First-principles data

CuZn3Ga in Cmcm, (010) surface, 23.0 Å film by HISS (remark: doubtful) -> work function 4.0 eV
InSiTe3, neutral In vacancy in a sheet, 30-atom cell by r²SCAN -> work function 5.7 eV
Al5CoMn4 (110) surface in P4/mmm, tetragonal, 3.9 Å thick film by r²SCAN -> work function 4.5 eV
Fe3As (0001) surface in P6_3/mmc, hexagonal, 6.3 Å thick film by HSE -> work function 4.4 eV
Y4SrSe5 (100) surface in C2/m, monoclinic, 11.8 Å thick film by HSEsol -> work function 3.2 eV
Ga2Rh2Sr (100) surface in P4/nmm, tetragonal, 8.7 Å thick film by GGA-PBEsol -> work function 3.8 eV
B2 RuV (110) surface, 4.2 Å thick film by GGA-PBEsol -> work function 4.7 eV
Ga4CuPt2Ba (10-10) surface in R-3m, rhombohedral, 4.9 Å thick film by GGA-PBEsol -> work function 3.9 eV
MoVS4, neutral V-on-Mo antisite in a sheet, 36-atom cell by N12 -> work function 5.9 eV
IrTaCa (101) surface in P4/nmm, tetragonal, 3.7 Å thick film by r²SCAN -> work function 3.6 eV
AgPd2La3 (11-20) surface in R-3c, rhombohedral, 7.7 Å thick film by GGA-PBEsol (remark: doubtful: the cells may differ in a second way, such as a distortion that only some of them made, so their differences needn't come from the stated change) -> work function 2.9 eV
SnAuSb (001) surface in Pbca, orthorhombic, 19.7 Å thick film by GGA-PBEsol -> work function 4.6 eV
Zr2Co2Al in Immm, (100) surface, 6.0 Å film by GGA-PBEsol -> work function 4.4 eV
InZr2N (001) surface in Cmcm, orthorhombic, 6.9 Å thick film by r²SCAN+SOC -> work function 3.5 eV
PdNb, film, in (101) orientation,, approximately 9 Å thick, {111} in cubic notation, with manganese replacing the outermost niobium by GGA-PBEsol -> work function 4.3 eV
Al2In (11-20) surface in P-3m1, trigonal, 7.5 Å thick film by r²SCAN -> work function 4.0 eV
Nb2TaHfC4 (11-20) surface in R3m, rhombohedral, 7.9 Å thick film by TM -> work function 3.7 eV
CuAg3La4 (110) surface in P4/mmm, tetragonal, 7.8 Å thick film by r²SCAN -> work function 2.9 eV
PdRhFe (110) surface in P4/nmm, tetragonal, 5.7 Å thick film by HSE (remark: doubtful) -> work function 4.6 eV
Al2ZnPtCa (100) surface in I4mm, tetragonal, 12.4 Å thick film by r²SCAN+rVV10 -> work function 4.0 eV
CuCo2Ru (100) surface in I-4m2, tetragonal, 3.5 Å thick film by HSE (remark: doubtful) -> work function 4.5 eV
MgY2Ag in P4/mmm, (110) surface, 5.2 Å film by GGA-PBEsol -> work function 3.7 eV
TiZnGa in P-6m2, (11-20) surface, 16.7 Å film by HSE -> work function 4.7 eV
CuNi3Fe2 (110) surface in P4/mmm, tetragonal, 7.0 Å thick film by r²SCAN -> work function 4.6 eV